isolated Co atom on a suspended pristine 1T-PtSe2 monolayer, at the site with the largest binding energy; r2SCAN+rVV10; normal distance to the central plane of the 2D layer 1.27 angstrom; electrons lost by Co according to Bader charge analysis 0.68 e; local magnetic moment on the Co atom from Hirshfeld partitioning 2.01 μ_B; net spin moment 3 μ_B; nearest-neighbour Co–Se distance 2.27 angstrom; nearest-neighbour Co–Pt distance 2.46 angstrom
the reaction AlHCl* → AlCl* + H* on Al/Ir-terminated IrAl(110); optB88-vdW//rev-vdW-DF2 (remark: the same calculation in rev-vdW-DF2 missed its lab check; a bond is so stretched that an adsorbate may be little more than its pieces); reaction barrier measured from the adsorbed reactant 0.14 eV
gaseous VOBr3, name: tribromooxovanadium; ωB97M-V//ωB97X-D3(BJ) (remark: not checked against measurements; unsure, as CCSD(T) disagrees); vertical electron affinity 3.38 eV; EA_adiab 3.91 eV; VDE (anion) 4.34 eV
β-Si3N4(0001) with 6.0 NH2 and 6.0 NH per nm², etch step (*N)2(*NH)SiF + H2(g) → (*N)2SiHF···*NH2 (H2 adding across the Si-N back bond (to *NH)), 1.50 nm² cell; HSE06-D3(BJ)//r2SCAN+rVV10 (remark: not checked against measurements); ΔE_ads before reaction (negative if bound) -0.06 eV; ΔE_rxn (separated reactants → product) 1.65 eV
aqueous conversion of [Mo(OH)5(H2O)]⁻ (octahedral, triplet) to [Mo(OH)5]⁻ (trigonal bipyramidal, triplet), atom balance closed with H2O(liq); ωB97M-V/SMD//B3LYP-D4 with 12 explicit outer waters and a learned potential's vibrations (remark: not checked against measurements; unsure by about 10 kJ/mol); ΔG°(25 °C) 11.0 kJ/mol
Si-Si bond scission (Si cluster model: SiH2(SiH3)-SiH3, etchant: aqueous HO2⁻, O-O bond unbroken), plus 3 explicit H2O, etchant conc. 1 M, proceeding associatively; DLPNO-CCSD(T)/CBS//B3LYP-D4 plus ωB97M-V/SMD solvation (remark: this method missed its lab check; the change with temperature is unreliable; rough, as its top isn't a saddle); log10 of the pseudo-first-order Eyring rate constant per bond in s⁻¹ at 80 °C and 1 mol/L etchant 0.8
O-vacancy defect near the interface of an amorphous HfO2 film on amorphous SiO2, 1.5 Å into the amorphous SiO2 from interface 1, total charge +2, reaction: H in the O vacancy + H on a nearby anion → the vacancy + H2; HISS + transition-state theory with a kT/h prefactor (remark: one path at one site in one model; more than one step, with one saddle converged; not checked against measurements); log10 of the ZPE-corrected reverse rate constant in s⁻¹ at 125 °C -5.7; log10 of the ZPE-corrected reverse rate constant in s⁻¹ at 400 °C 2.1
F on O's site in amorphous In-Ga oxide (In:Ga = 1:5), at an O site originally bonded to Ga at 1.83 Å, Ga at 1.85 Å, In at 2.13 Å, Fermi level at the conduction band minimum, against ½F2 and ½O2; HISS (remark: a learned potential made the glass; not checked against measurements; one site in one model; the ion has left its site, so it's more like an interstitial near a neutral vacancy); energy required to form the defect in charge state -1 0.65 eV
gas-phase reaction e + HfOCl → HfCl + O⁺ + 2e; B2GP-PLYP-D3(BJ)//ωB97X-D3(BJ) (remark: not checked against measurements; spin-contaminated); thermochemical threshold at 0 K 21.31 eV
aqueous species Ni(C9H6NO)(H2O)4⁺, octahedral, triplet, ligand bound by 1 phenolic O and 1 ring N; ligand, in any protonation state: 8-hydroxyquinolinate; B3LYP-D4/C-PCM with no outer waters; bond length from Ni to the ligand's phenolic O 2.018 Å; bond length d(Ni–N) to the ligand's ring donor atom 2.048 angstrom; shortest Ni–OH2 bond length 2.118 angstrom; maximum Ni–O distance to coordinated water 2.130 angstrom
gas-phase ion-pair formation e⁻ + GeH3(iBu) → GeH2(iBu)⁺ + H⁻ + e⁻; CCSD(T)//ωB97X-D3(BJ) (remark: not checked against measurements); thermochemical threshold at 0 K 9.81 eV
Ir in Fm-3m, randomly distributed substitutional P on Ir sites, defect-to-lattice-site ratio 12.0:100; PBEsol (remark: many defects may have changed form on relaxing; not fully relaxed); minimum interatomic distance r_min for P-P pairs 2.81 angstrom; closest P···Ir contact 2.21 angstrom; minimum interatomic distance r_min for Ir-Ir pairs 2.55 angstrom